Computed values

Formula  Symmetry  Theory  Remark  Net magnetic moment [μB/atom]
TiGeMoO6  P-42_1m, No. 113  r2SCAN+U  the magnetic order is undecided  0.22
CuMnGaO4  Imma, No. 74  r2SCAN+rVV10  -  0.43
Mn5AgGe4  P31m, No. 157  r2SCAN  the magnetic order is undecided  0.00
MnTiO(PO4)  C2/c  r2SCAN+U  -  0.00
BaZnTi2N4  P6_322, No. 182  r2SCAN  -  0.00
Ti6Cr6Ge3SiSb2  P2_1/m, No. 11  r2SCAN  -  0.00
VFeSi  Pnma, No. 62  r2SCAN  -  0.00
La3NbS5  Amm2, No. 38  r2SCAN+rVV10  -  0.00